First-principles data

We ran RPBE ΔSCF on r2SCAN+rVV10 geometries on a surface Ta atom (bonded to 10 Ta, and to B of the adsorbate; level with the adsorbate-free surface's top heavy atom; Ta-Ta 2.73 to 3.39 Å, Ta-adsorbate B 2.26 Å) beside reacted BCl3 (split into BCl (on Ta) and 2 × Cl (on Ta)) on adsorbate-free Ta(110) (adsorbate coverage of 0.81 per nm²) (remark: its lab check passed, but had no case like this; other products may be lower) and found that its Ta 4f7/2 binding energy (referenced to the Fermi level, calibrated to one measured line) is 21.64 eV and its Ta 4f7/2 binding energy shift relative to the substrate peak is 0.08 eV.